RPBE//rev-vdW-DF2 gives the surface reaction HCOOH_ads → COOH_ads + H_ads on Rh(111) with 3.0 × 10¹⁴ cm⁻² of preadsorbed PF₃ (slab area 1.01 × 10⁻¹⁴ cm² per cell) (remark: the clean surface's value is doubtful) a transition-state energy relative to that on the clean surface, both referenced to the gas phase of 0.02 eV.